At the transition-state theory on HSE06-D3(BJ)//r²SCAN+rVV10 level, trimethoxy(phenyl)silane adsorbed on methylated amorphous SiO2 (a model of SiOCH), with 2.8 Si-CH3 and 1.4 OH per nm² (1.45 nm² cell) (remark: not checked against measurements; one patch of a glass that a learned potential made; the slab may have a lower form) shows a Arrhenius activation energy of molecular desorption (250 °C) of 1.18 eV, a log10 of the rate constant of molecular desorption in s⁻¹ (150 °C) of 5.6, a log10 of the rate constant of molecular desorption in s⁻¹ (250 °C) of 8.3, a log10 of the rate constant of molecular desorption in s⁻¹ (350 °C) of 10.1 and a log10 of the rate constant of molecular desorption in s⁻¹ (450 °C) of 11.4.